formula; space group; system; method; result
I2NbSe2; -; atomically thin sheet; HSE12; electron affinity 3.70 eV
AuInSn; F-43m; Hg_In, 1 of 8 replaced; r2SCAN+D3(BJ); energy of substitution 0.36 eV